DFT results

monoclinic Y4AlGaN6 (C2/m); r2SCAN (remark: doubtful: the cell and its end members may not have kept one structure); ΔH_mix relative to Y2AlN3 (Immm) and Y2GaN3 (Immm): -7.691 meV/atom